First-principles data

| formula | symmetry | case | functional | remark | result |
|---|---|---|---|---|---|
| H-covered Si0.5Ge0.5(001)-2×1, strained to the lattice of Si (−2.0%) | - | reaction Si3H8(g) + H* → SiH3* + Si2H6(g) (exchange with a surface group; the molecule's Si atom gives one of its own H atoms to the leaving group, and takes the surface's) at a surface Si atom, 2.36 nm² cell | transition-state theory on ωB97M-V//r2SCAN+rVV10 | not checked against measurements; a higher saddle may lie on the way; one random arrangement of the alloy | log k (base 10, s⁻¹) referenced to the adsorbed state, T = 800 °C 3.5; log k (base 10, s⁻¹) referenced to the adsorbed state, T = 1000 °C 5.0 |
| antipolar orthorhombic (Pbca) ZrO2 with Ti on 6.25% of the cation sites | - | clamped to the polar phase's (111) plane at +2% biaxial strain, in its own lowest orientation, one quasi-random Zr30Ti2O64 cell | r2SCAN+rVV10 | - | mean qB(Ti) 2.35 e; mean qB(Zr) 2.69 e; mean qB(O) -1.33 e |
| amorphous multicomponent oxide with In, Ga and Zn cations in a mole ratio of 1:1:4 | - | Zn atom (bonded to 4 O; to 5 O without the defect; 2.39 Å from the defect) at an O vacancy (charge +2; the missing O was bonded to 1 Ga and 3 Zn; nearest metals Zn at 2.2 Å, Zn at 2.4 Å, Ga at 2.4 Å, Zn at 2.6 Å and Ga at 3.1 Å) | HSE06 on r2SCAN geometries | such values missed their lab check; a learned potential made the glass | ⁶⁷Zn NMR quadrupolar coupling parameter C_Q 34.9 MHz |
| Mn_Al at the Σ3 (111)[11̄0] STGB in CsCl-type IrAl | - | most stable site, one solute atom per 0.62 nm² | DFT-r2SCAN | - | minimum Mn-Ir distance from the solute 2.79 angstrom; minimum Mn-Al distance from the solute 3.11 angstrom; QTAIM charge of the Mn solute 1.01 e; on-site moment of the Mn solute by Hirshfeld population analysis 4.11 Bohr magnetons; Mn solute Voronoi volume 17.5 Å3 |
| amorphous multicomponent oxide with In, Ga and Zn cations in a mole ratio of 1:3:2 | - | Ga atom (neighbours O at 1.82, 1.83 and 1.90 Å; H at 1.63 Å; nearest metal In at 3.04 Å; 1.63 Å from the defect) at an O vacancy holding one H (charge 0; as H on metal; the missing O was bonded to 2 In and 1 Ga; nearest metals In at 1.7 Å, In at 2.0 Å, Ga at 2.2 Å, Zn at 3.4 Å and Zn at 3.5 Å) | LAK on r2SCAN geometries | a learned potential made the glass; this form is never the stable one in HSE06 | s-like net spin within the atom's PAW radius 0.009 electrons; p-projected spin density integrated over the atomic PAW sphere 0.019 electrons; d-projected spin population within the atomic PAW sphere 0.005 electrons |
| the aqueous oxidation of the Ge-Si bond of GeH(GeH3)2-SiH3 (a cluster model of SiGe) by H2O2 | - | 3 further explicit waters, etchant at 1 mol/L, multistep oxidation | PBE0-D3(BJ)/SMD//B3LYP-D4 | this method missed its lab check; ωB97M-V's barriers for Ge and SiGe are far above those from measured etch rates | maximum Gibbs energy rise from the reactants or any minimum to a later transition state at 25 °C 114.6 kJ mol⁻¹; per-bond log10 TST rate (rate in s⁻¹) for 1 M etchant at T = 25 °C -7.3 |
| atomic O adsorbed on GaN(0001), with NH2 on three in four of the top Ga atoms and NH3 on the rest | - | coverage 0.95 per nm² | r2SCAN+rVV10 | the slab has an unscreened polarization field | net charge of the adsorbed species by Bader partitioning -0.77 e; VL shift upon adsorption 0.49 eV; adsorbate spin magnetic moment from Hirshfeld partitioning (absolute value) 0.00 Bohr magnetons |
| β-Si3N4 | P63/m | Sb on N's site, on the N site with 3 Si neighbours at a mean 1.74 Å, net spin 0 μB at charge -2 and 1 μB at charge -3 | DFT-r2SCAN | it has rearranged away from the named sites; one charge is never the lowest (negative U); such barriers missed their lab check, and real ones can be far lower | classical barrier to electron trapping by the defect in charge state -2, from configuration-coordinate curves 0.07 eV; Marcus electron-capture barrier, q = -2 0.07 eV |
| bis(N,N'-diisopropylacetamidinato)manganese adsorbed on α-cristobalite SiO2(101) with 4.9 single silanols per nm² | - | coverage 0.61 per nm², intact | r2SCAN+rVV10 | at best metastable, as a reacted form is lower in r2SCAN+rVV10 | shortest O-H···N hydrogen bond length, from surface H to acceptor N 1.63 angstrom; largest adsorption-induced change in C-N bond length 0.036 angstrom; largest adsorption-induced change in Mn-N bond length 0.025 angstrom |
| adsorbate-free Mo (110) facet | - | N atom (in C2H6N; bonded to 2 C, and to 2 Mo of the surface) of the adsorbed product of the step Hf(NMe2)4 → Hf(NMe2)3* + NMe2*, coverage 0.89 per nm² | r2SCAN+rVV10 | the product may have lower forms | d_N-C 1.47 angstrom; d_min(N_ads–Mo_surf) 2.18 angstrom; max. N-Mo bond length (adsorbate-substrate) 2.26 angstrom; height z (z = 0 at the top heavy atom of the adsorbate-free surface) 1.9 angstrom |
| non-crystalline In-Zn oxide of metal composition In:Zn = 1:2 | - | O atom (neighbours Zn at 2.00 Å (which has 4 O), Zn at 2.10 Å (4 O), In at 2.13 Å (5 O), In at 2.24 Å (6 O); 2.61 Å from the defect) at interstitial H (charge 0; as H on metal; nearest metals Zn at 1.7 Å, Zn at 1.8 Å, Zn at 2.5 Å, Zn at 3.1 Å and In at 3.3 Å) | DFT-r2SCAN | a learned potential made the glass; the structure isn't a minimum in HSE06; this form is never the stable one in HSE06 | s-like net spin within the atom's PAW radius 0.002 electrons; p-projected spin density integrated over the atomic PAW sphere 0.065 electrons |
| SiH4 adsorbed on fluorinated MgO(111), with 13.1 bridging F per nm² | - | coverage 1.09 per nm², intact | r2SCAN+rVV10 | not checked against measurements | ΔE_ads (negative means binding) -0.16 eV |